Calculated properties

compound & space group & functional & magnetic moment per atom [μB per atom] & experiment \\
\hline
L12 PdFe$_3$ & Pm$\bar{3}$m & DFT (PBE) & 2.14 & - \\
nickel (Ni) & - & DFT-LDA & 0.56 & saturation moment per atom 0.6 μB (fcc) \\